Calculated properties

We ran HISS on Si on Hf's site in monoclinic HfO2 (P21/c) (net spin 0 μB at charge 0 and 1 μB at charge -1, in a metastable form at charge 0) (remark: one vibration describes it poorly; from an extrapolated curve; such values missed their lab check) and found that its Huang–Rhys factor for lattice relaxation after the charge-state change 0 → -1, evaluated in charge state -1 is 93.
When the (Sn_Si + V_O) complex in alpha-quartz silicon dioxide (net spin 1 μB at charge +1 and 0 μB at charge 0) is calculated with DD-r2SCAN (remark: one charge is never the lowest (negative U); one vibration describes it poorly; such values missed their lab check), the Huang–Rhys factor for lattice relaxation after the charge-state change 0 → +1, evaluated in charge state +1 is 42, the 1D effective phonon energy ħΩ, charge +1, +1/0 CCD is 55 meV, the Huang–Rhys factor for lattice relaxation after the charge-state change +1 → 0, evaluated in charge state 0 is 60, the 1D effective phonon energy ħΩ, charge 0, +1/0 CCD is 39 meV, the full width at half maximum of the emission band at 0 K for electron capture at charge +1 is 0.48 eV and the FWHM at 0 K of the luminescence from hole capture by a centre of charge 0 is 0.55 eV.
When the point defect Ge_Si in beta-silicon nitride (net spin 1 μB at charge -1 and 0 μB at charge -2) is calculated with HISS (remark: one charge is never the lowest (negative U); it has rearranged away from the named sites; one vibration describes it poorly; such values missed their lab check), the Huang–Rhys factor for lattice relaxation after the charge-state change -2 → -1, evaluated in charge state -1 is 46, the 1D effective phonon energy ħΩ, charge -1, -1/-2 CCD is 38 meV, the Huang–Rhys factor for lattice relaxation after the charge-state change -1 → -2, evaluated in charge state -2 is 100, the 1D effective phonon energy ħΩ, charge -2, -1/-2 CCD is 27 meV and the FWHM at 0 K of the luminescence from hole capture by a centre of charge -2 is 0.50 eV.